Simulation summary

Within DFT (r2SCAN), CoAl2 [Fd-3m] is found to have a Co 3d partial density of states at the Fermi level per eV per Co atom of 0.93 and an Al 3p partial density of states at the Fermi level per eV per Al atom of 0.23.

C16H16CaO5S [Cmc21] was studied in r2SCAN+rVV10, where its electron occupation of the 1s subshell per hydrogen atom equals 0.7, its band center ε_1s − E<sub>VBM</sub> of occupied H states equals -5.12 eV, its electron occupation of the 2p subshell per carbon atom equals 2.8, its band center ε_2p − E<sub>VBM</sub> of occupied C states equals -4.27 eV, its electron occupation of the 2p subshell per oxygen atom equals 4.8 and its band center ε_2p − E<sub>VBM</sub> of occupied O states equals -2.53 eV.